Relaxed structures from a DFT study of CH3NHCH2CH2N(CH3)CH3 adsorbed on Al-terminated Ni2Al3(10-11)

They can include metastable forms and reference structures, such as a clean host or a free molecule. Learned potentials proposed many of the starting structures, and made any amorphous part.

A slab (Al60C5H14N2Ni30), relaxed in rev-vdW-DF2 with the first 50 atoms held:
111
Lattice="11.7163 0 0 -5.5533 10.3166 0 0 0 25" pbc="T T F"
Al 5.361 1.13 6
Al 1.908 3.193 6
Al -1.546 5.256 6
Al 6.716 7.32 6
Al 3.262 9.383 6
Al 2.685 0.572 6.107
Al 8.154 1.882 6.054
Al -0.769 2.635 6.107
Al 4.7 3.946 6.054
Al 7.493 4.698 6.107
Al 1.246 6.009 6.054
Al 4.039 6.762 6.107
Al -2.208 8.072 6.054
Al 0.585 8.825 6.107
Al 6.055 10.136 6.054
Ni 9.837 0.777 7.418
Ni 6.383 2.841 7.418
Ni 2.929 4.904 7.418
Ni -0.524 6.967 7.418
Ni -3.978 9.031 7.418
Ni 7.162 0.221 7.528
Ni 3.708 2.284 7.528
Ni 0.254 4.348 7.528
Ni -3.2 6.411 7.528
Ni 5.063 8.474 7.528
Al 2.598 0.427 8.839
Al -0.856 2.49 8.839
Al 7.407 4.553 8.839
Al 3.953 6.617 8.839
Al 0.499 8.68 8.839
Al 5.391 1.179 8.892
Al 8.184 1.932 8.946
Al 1.937 3.243 8.892
Al 4.73 3.995 8.946
Al -1.517 5.306 8.892
Al 1.276 6.059 8.946
Al 6.746 7.369 8.892
Al -2.178 8.122 8.946
Al 3.292 9.433 8.892
Al 6.085 10.185 8.946
Ni 7.074 0.074 10.257
Ni 3.62 2.138 10.257
Ni 0.166 4.201 10.257
Ni -3.287 6.264 10.257
Ni 4.975 8.328 10.257
Ni 0.945 1.582 10.366
Ni 9.207 3.645 10.366
Ni 5.753 5.708 10.366
Ni 2.299 7.771 10.366
Ni -1.155 9.835 10.366
Al 8.103 1.802 11.642
Al -2.26 7.992 11.64
Al 6.002 10.047 11.631
Al 2.62 0.465 11.723
Al -0.833 2.53 11.726
Al 1.976 3.306 11.71
Al 4.644 3.854 11.688
Al 7.414 4.56 11.705
Al 1.191 5.91 11.699
Al 3.952 6.62 11.697
Al 0.496 8.671 11.688
Al 5.429 1.219 11.774
Al -1.496 5.362 11.764
Al 6.763 7.406 11.781
Al 3.312 9.467 11.771
Ni 0.828 1.386 13.149
Ni 9.111 3.45 13.19
Ni 5.666 5.535 13.195
Ni 2.186 7.599 13.214
Ni -1.281 9.661 13.176
Ni 9.875 0.865 13.255
Ni 6.394 2.964 13.324
Ni 2.976 5.005 13.296
Ni -0.413 7.035 13.333
Ni -3.913 9.11 13.265
Al 1.864 3.183 14.331
Al 7.945 1.595 14.406
Al 7.61 4.812 14.429
Al -1.44 5.178 14.44
Al 4.121 6.883 14.405
Al -2.356 7.756 14.399
Al 0.645 9.009 14.379
Al 5.901 9.87 14.405
Al 2.682 0.632 14.508
Al 5.252 1.177 14.465
Al -0.736 2.631 14.512
Al 6.725 7.313 14.494
Al 3.268 9.383 14.47
Al 4.564 3.852 14.607
Al 1.215 5.835 14.681
N 4.467 3.801 16.743
H 4.557 2.769 16.783
H 2.398 3.558 16.761
H 3.533 6.169 16.764
N 1.449 5.973 16.935
H 2.01 8.021 16.891
H 0.246 7.716 16.968
H 6.538 3.966 17.107
H 0.477 4.107 17.31
C 1.229 7.385 17.332
C 3.146 4.107 17.357
H -0.569 5.532 17.366
H 5.626 5.472 17.353
C 2.823 5.602 17.398
C 5.6 4.383 17.5
C 0.427 5.154 17.633
H 3.126 3.683 18.377
H 2.942 5.985 18.43
H 1.258 7.479 18.434
H 5.518 4.152 18.576
H 0.567 5.229 18.728

A slab (Al60C5H14N2Ni30), relaxed in rev-vdW-DF2 with the first 50 atoms held:
111
Lattice="11.7163 0 0 -5.5533 10.3166 0 0 0 25" pbc="T T F"
Al 5.361 1.13 6
Al 1.908 3.193 6
Al -1.546 5.256 6
Al 6.716 7.32 6
Al 3.262 9.383 6
Al 2.685 0.572 6.107
Al 8.154 1.882 6.054
Al -0.769 2.635 6.107
Al 4.7 3.946 6.054
Al 7.493 4.698 6.107
Al 1.246 6.009 6.054
Al 4.039 6.762 6.107
Al -2.208 8.072 6.054
Al 0.585 8.825 6.107
Al 6.055 10.136 6.054
Ni 9.837 0.777 7.418
Ni 6.383 2.841 7.418
Ni 2.929 4.904 7.418
Ni -0.524 6.967 7.418
Ni -3.978 9.031 7.418
Ni 7.162 0.221 7.528
Ni 3.708 2.284 7.528
Ni 0.254 4.348 7.528
Ni -3.2 6.411 7.528
Ni 5.063 8.474 7.528
Al 2.598 0.427 8.839
Al -0.856 2.49 8.839
Al 7.407 4.553 8.839
Al 3.953 6.617 8.839
Al 0.499 8.68 8.839
Al 5.391 1.179 8.892
Al 8.184 1.932 8.946
Al 1.937 3.243 8.892
Al 4.73 3.995 8.946
Al -1.517 5.306 8.892
Al 1.276 6.059 8.946
Al 6.746 7.369 8.892
Al -2.178 8.122 8.946
Al 3.292 9.433 8.892
Al 6.085 10.185 8.946
Ni 7.074 0.074 10.257
Ni 3.62 2.138 10.257
Ni 0.166 4.201 10.257
Ni -3.287 6.264 10.257
Ni 4.975 8.328 10.257
Ni 0.945 1.582 10.366
Ni 9.207 3.645 10.366
Ni 5.753 5.708 10.366
Ni 2.299 7.771 10.366
Ni -1.155 9.835 10.366
Al 1.199 5.923 11.645
Al -2.261 7.988 11.63
Al 6.013 10.051 11.643
Al 2.621 0.458 11.722
Al 5.425 1.237 11.733
Al 8.091 1.788 11.699
Al -0.846 2.503 11.711
Al 4.643 3.852 11.686
Al 7.393 4.53 11.663
Al 3.967 6.642 11.726
Al 0.518 8.719 11.725
Al 3.334 9.487 11.738
Al 1.956 3.295 11.761
Al -1.5 5.344 11.774
Al 6.77 7.395 11.792
Ni 0.858 1.392 13.177
Ni 9.123 3.467 13.2
Ni 5.634 5.538 13.19
Ni 2.179 7.606 13.17
Ni -1.275 9.632 13.168
Ni 9.839 0.91 13.326
Ni 6.452 2.937 13.299
Ni 3.03 4.967 13.311
Ni -0.464 7.041 13.259
Ni -3.945 9.122 13.276
Al 7.613 4.894 14.31
Al 5.386 1.084 14.377
Al 1.975 3.139 14.441
Al 1.132 5.741 14.423
Al -2.405 7.749 14.387
Al 3.149 9.438 14.392
Al 5.854 9.89 14.408
Al 2.747 0.608 14.496
Al -0.663 2.711 14.453
Al -1.485 5.223 14.477
Al 4.044 6.881 14.49
Al 6.64 7.343 14.517
Al 0.567 8.846 14.513
Al 4.649 3.734 14.611
Al 8.034 1.802 14.68
H 7.028 4.362 16.527
H 4.897 5.211 16.572
N 4.954 4.178 16.674
H 5.865 1.803 16.897
N 7.957 1.983 16.956
H 8.955 3.872 17.077
H 9.149 0.24 17.157
H 9.998 2.448 17.225
C 6.305 3.907 17.231
H 2.916 4.149 17.219
H 1.834 10.265 17.162
C 6.607 2.421 17.433
C 8.181 0.623 17.51
C 9.018 2.862 17.503
H 3.807 2.663 17.616
C 3.872 3.759 17.596
H 6.414 4.459 18.182
H 6.535 2.167 18.508
H 8.183 0.665 18.615
H 8.946 2.91 18.606
H 4.053 4.145 18.614

A slab (Al60C5H14N2Ni30), relaxed in rev-vdW-DF2 with the first 50 atoms held:
111
Lattice="11.7163 0 0 -5.5533 10.3166 0 0 0 25" pbc="T T F"
Al 5.361 1.13 6
Al 1.908 3.193 6
Al -1.546 5.256 6
Al 6.716 7.32 6
Al 3.262 9.383 6
Al 2.685 0.572 6.107
Al 8.154 1.882 6.054
Al -0.769 2.635 6.107
Al 4.7 3.946 6.054
Al 7.493 4.698 6.107
Al 1.246 6.009 6.054
Al 4.039 6.762 6.107
Al -2.208 8.072 6.054
Al 0.585 8.825 6.107
Al 6.055 10.136 6.054
Ni 9.837 0.777 7.418
Ni 6.383 2.841 7.418
Ni 2.929 4.904 7.418
Ni -0.524 6.967 7.418
Ni -3.978 9.031 7.418
Ni 7.162 0.221 7.528
Ni 3.708 2.284 7.528
Ni 0.254 4.348 7.528
Ni -3.2 6.411 7.528
Ni 5.063 8.474 7.528
Al 2.598 0.427 8.839
Al -0.856 2.49 8.839
Al 7.407 4.553 8.839
Al 3.953 6.617 8.839
Al 0.499 8.68 8.839
Al 5.391 1.179 8.892
Al 8.184 1.932 8.946
Al 1.937 3.243 8.892
Al 4.73 3.995 8.946
Al -1.517 5.306 8.892
Al 1.276 6.059 8.946
Al 6.746 7.369 8.892
Al -2.178 8.122 8.946
Al 3.292 9.433 8.892
Al 6.085 10.185 8.946
Ni 7.074 0.074 10.257
Ni 3.62 2.138 10.257
Ni 0.166 4.201 10.257
Ni -3.287 6.264 10.257
Ni 4.975 8.328 10.257
Ni 0.945 1.582 10.366
Ni 9.207 3.645 10.366
Ni 5.753 5.708 10.366
Ni 2.299 7.771 10.366
Ni -1.155 9.835 10.366
Al 1.196 5.924 11.637
Al -2.261 7.987 11.63
Al 6.014 10.053 11.642
Al 2.622 0.463 11.725
Al 5.425 1.239 11.729
Al 8.091 1.789 11.7
Al -0.847 2.501 11.71
Al 4.646 3.852 11.689
Al 7.401 4.544 11.685
Al 3.957 6.622 11.701
Al 0.522 8.723 11.729
Al 3.337 9.484 11.738
Al 1.956 3.294 11.77
Al -1.5 5.343 11.769
Al 6.768 7.401 11.788
Ni 0.856 1.39 13.179
Ni 9.12 3.468 13.2
Ni 5.637 5.542 13.21
Ni -0.47 7.04 13.248
Ni 2.174 7.597 13.175
Ni -1.271 9.636 13.16
Ni 9.844 0.904 13.324
Ni 6.449 2.934 13.314
Ni 3.026 4.973 13.309
Ni -3.938 9.128 13.275
Al 5.403 1.072 14.368
Al -0.662 2.719 14.446
Al 7.591 4.858 14.366
Al 1.106 5.717 14.401
Al 4.078 6.922 14.42
Al -2.381 7.781 14.397
Al 3.122 9.448 14.388
Al 5.846 9.868 14.405
Al 2.756 0.617 14.505
Al 1.972 3.136 14.461
Al -1.513 5.236 14.469
Al 6.686 7.336 14.508
Al 0.555 8.828 14.528
Al 4.641 3.755 14.606
Al 8.055 1.808 14.683
H 6.834 4.229 16.582
N 4.789 3.77 16.743
H 5.986 1.527 16.935
H 4.285 2.888 16.927
N 8.037 1.95 16.954
H 3.014 4.889 16.995
H 9.416 0.347 17.107
H 8.817 3.938 17.089
H 2.143 10.18 17.145
H 10.018 2.641 17.199
H 4.527 5.826 17.157
C 6.178 3.672 17.279
C 4.037 4.869 17.394
C 8.421 0.617 17.485
C 6.659 2.23 17.459
C 9.002 2.936 17.498
H 6.224 4.209 18.241
H 6.635 1.967 18.535
H 4.011 4.733 18.488
H 8.441 0.646 18.591
H 8.942 2.96 18.603

A slab (Al60C5H14N2Ni30), relaxed in rev-vdW-DF2 with the first 50 atoms held:
111
Lattice="11.7163 0 0 -5.5533 10.3166 0 0 0 25" pbc="T T F"
Al 5.361 1.13 6
Al 1.908 3.193 6
Al -1.546 5.256 6
Al 6.716 7.32 6
Al 3.262 9.383 6
Al 2.685 0.572 6.107
Al 8.154 1.882 6.054
Al -0.769 2.635 6.107
Al 4.7 3.946 6.054
Al 7.493 4.698 6.107
Al 1.246 6.009 6.054
Al 4.039 6.762 6.107
Al -2.208 8.072 6.054
Al 0.585 8.825 6.107
Al 6.055 10.136 6.054
Ni 9.837 0.777 7.418
Ni 6.383 2.841 7.418
Ni 2.929 4.904 7.418
Ni -0.524 6.967 7.418
Ni -3.978 9.031 7.418
Ni 7.162 0.221 7.528
Ni 3.708 2.284 7.528
Ni 0.254 4.348 7.528
Ni -3.2 6.411 7.528
Ni 5.063 8.474 7.528
Al 2.598 0.427 8.839
Al -0.856 2.49 8.839
Al 7.407 4.553 8.839
Al 3.953 6.617 8.839
Al 0.499 8.68 8.839
Al 5.391 1.179 8.892
Al 8.184 1.932 8.946
Al 1.937 3.243 8.892
Al 4.73 3.995 8.946
Al -1.517 5.306 8.892
Al 1.276 6.059 8.946
Al 6.746 7.369 8.892
Al -2.178 8.122 8.946
Al 3.292 9.433 8.892
Al 6.085 10.185 8.946
Ni 7.074 0.074 10.257
Ni 3.62 2.138 10.257
Ni 0.166 4.201 10.257
Ni -3.287 6.264 10.257
Ni 4.975 8.328 10.257
Ni 0.945 1.582 10.366
Ni 9.207 3.645 10.366
Ni 5.753 5.708 10.366
Ni 2.299 7.771 10.366
Ni -1.155 9.835 10.366
Al 8.1 1.809 11.633
Al 4.666 3.866 11.615
Al 1.201 5.922 11.644
Al 2.621 0.45 11.727
Al -0.847 2.532 11.731
Al 7.434 4.593 11.75
Al -1.47 5.361 11.723
Al 3.989 6.65 11.732
Al 6.771 7.435 11.72
Al -2.263 7.987 11.681
Al 0.494 8.685 11.694
Al 6.002 10.053 11.652
Al 5.415 1.211 11.789
Al 1.966 3.278 11.765
Al 3.307 9.477 11.768
Ni 0.835 1.417 13.161
Ni 9.064 3.437 13.236
Ni 2.954 4.988 13.241
Ni 5.641 5.483 13.226
Ni 2.207 7.59 13.16
Ni 9.898 0.839 13.26
Ni 6.441 2.932 13.286
Ni -0.49 7.076 13.292
Ni -3.904 9.109 13.277
Ni -1.282 9.627 13.251
Al 4.458 3.597 14.322
Al 6.658 7.32 14.348
Al 7.954 1.508 14.369
Al -1.53 5.213 14.353
Al 1.099 5.794 14.434
Al 0.701 8.938 14.403
Al 2.696 0.665 14.496
Al 5.325 1.108 14.497
Al -0.767 2.654 14.503
Al 1.82 3.207 14.475
Al 4.049 6.759 14.507
Al 3.347 9.303 14.476
Al 5.96 9.925 14.459
Al 7.54 4.784 14.607
Al -2.394 7.766 14.594
N -2.413 7.863 16.746
H 5.737 3.383 16.813
N 7.392 4.705 16.849
H 5.314 5.13 16.826
H -1.932 5.827 16.873
H -3.254 8.436 16.91
H -1.169 9.57 16.879
H 7.006 6.761 16.966
H 7.95 2.681 17.053
H 9.319 3.814 17.088
H -0.338 8.005 17.112
C 5.998 4.367 17.228
C -1.253 8.575 17.335
C 8.281 3.664 17.418
C -2.586 6.536 17.412
C 7.679 6.04 17.465
H 5.898 4.333 18.329
H -2.197 6.617 18.441
H -1.361 8.671 18.429
H 8.227 3.673 18.522
H 7.364 5.978 18.524
